First-principles data

crystal & symmetry & case & method & remark & result \\
\hline
Ba13Sn8Si6As22 & I-42m & K on Ba's site, site 2a at 0 0 0, in the growth that favours it most & r²SCAN+rVV10 with HSE06 band edges & - & defect formation energy at mid-gap 0.09 eV \\
wurtzite GaN & - & vacancy-mediated Sc diffusion on the Ga sublattice, triply negative & CCSD(T) embedded in RPA+ & this method missed its lab check & hopping barrier within the (0 0 1) plane 2.31 eV \\
Ba1 O6 Ta2 & P$\bar{3}$1m, #162 & neutral point defect V$_\text{Ba}$, Ba-rich & r2SCAN & - & formation enthalpy 11.95 eV \\
Rb4B9S9 & P-1 & (1-10) surface, ending in S over Rb & r2SCAN & - & offset of occupied surface levels above the VB edge 0.24 eV; mean in-plane tensile surface stress 0.2 N/m \\
LuBiO3 & Pnma & N on O's site, site 8d at 0.18 0.56 0.67, in the growth that favours it most & r²SCAN with HSE06 band edges & further charges may be stable & defect formation energy at the valence band maximum (q = +3) 1.97 eV; defect formation energy at the valence band maximum (q = +2) 2.69 eV; defect formation energy at the valence band maximum (q = +1) 3.23 eV; defect formation energy at the valence band maximum (q = 0) 3.90 eV; defect formation energy at the valence band maximum (q = -1) 4.72 eV \\
Sr$_4$Hf$_{1.143}$Ti$_{1.857}$O$_{10}$ & I4/mmm, #139 & configurationally random alloy & r2SCAN & - & atomic volume 13.3 Å³ per atom \\
C$_{18}$H$_6$F$_6$N$_2$O$_4$ & P2$_1$/c, #14 & electron trapped by its own lattice distortion & r²SCAN+rVV10 & the carrier may be free & energy gain upon self-trapping 0.18 eV \\
SrS3 & P-421m & S and Sr on each other's sites, charge: 0 & r2SCAN & ends as another defect, in which an exchanged atom lies far from the site that it was given & formation energy of a close antisite pair 2.93 eV \\